Calculated properties

Ba1 Ni1 O8 Te2 in No. 148, 120° spin-spiral state
functional: HSE06
calculated band gap E_g: 2.47 eV

Ta2O5 in C2/m, at 3 GPa
functional: PBEsol
median photon energy of the optical transitions: 6.455 eV

Mn2 Ni3 Pd3 in No. 47
functional: SevenNet-l3i5 (machine-learned potential)
remark: without LO-TO splitting
highest phonon wavenumber at q = 0 (without LO–TO splitting): 247 1/cm

NbPd6Cu in Cmmm, P4/mmm order
functional: r2SCAN
a: 5.526 angstrom
unit-cell edge length b: 5.537 angstrom
unit-cell edge length c: 7.710 angstrom
volumetric mass density: 11.19 g/cm3
nearest-neighbor distance averaged over all atoms: 2.744 angstrom

Mg1 Mo5 S8 in No. 216
functional: r2SCAN
Hill-averaged Poisson ratio: 0.357
polycrystalline longitudinal sound velocity: 6.183 km/s
polycrystalline transverse sound velocity: 2.918 km/s
elastic Debye temperature θ_D: 369.6 K

Au1 Ba1 P1 in No. 119, constrained to the SrAuP lattice
functional: r2SCAN
elastic constant C33: 175.0 GPa
elastic constant C44: 36.53 GPa
Hill-averaged Poisson ratio: 0.314
polycrystalline longitudinal sound velocity: 4.238 km/s
polycrystalline transverse sound velocity: 2.208 km/s
elastic Debye temperature θ_D: 257.6 K

Ga2 Gd1 La1 Ni4 in No. 187, external pressure of 8 GPa
functional: PBEsol
DOS within ~0.2 eV of E_F: 0.561 states/eV per atom
spin polarization near the Fermi level: 0.03 %
largest on-site spin moment: 6.938 μ_B

Bi2 S2 Se1 in No. 166
functional: PET-OMAD-S+D3(BJ) (machine-learned potential)
remark: without LO-TO splitting
highest phonon wavenumber at q = 0 (without LO–TO splitting): 261 1/cm

Se7 Te1 V1 W3 in No. 156
functional: HSE06+D3(BJ)
largest on-site spin moment: 1.206 μ_B

Ag1 F6 Ta1 in No. 132
functional: PBEsol
calculated min. direct gap: 3.423 eV

C2H8CdN2O4Te2 in P21/c, at 8 GPa
functional: HSE06
calculated band gap E_g: 2.99 eV

C5H10N2Te2 in No. 15, external pressure of 4 GPa
functional: r2SCAN+D4
remark: doubtful: the cell isn't fully relaxed
effective mass of electrons: 1.18 m₀

Co1 Os1 Zr2 in No. 166, (110)-plane biaxial strain: +1.5%
functional: SevenNet-0 (machine-learned potential)
remark: not the ground state
volume per atom: 17.4 Å³ per atom

C1 Te2 in No. 60, (001)-plane biaxial strain: -0.8%
functional: LDA
remark: doubtful
effective mass of electrons: 0.64 m₀

Cu2FeGeSe4 in Pmn21
functional: MACE-MPA-0 (machine-learned potential)
remark: not the ground state
formation energy: -0.22 eV/atom

Co3 Fe3 Ga3 Hf1 Ti2 in No. 44
functional: r2SCAN
volume per atom: 12.4 Å³ per atom